Calculated properties

r²SCAN gives ordered NiSn1.25Ge0.75 (#215) (uniaxial strain ∥ [001]: +2.4%, transverse dimensions constant) a density of states within about 0.4 eV of the Fermi level of 0.357 states/eV per atom, an energy relative to the unstrained cell of 5.141 meV/atom and a uniaxial stress, positive in tension of 3.720 GPa.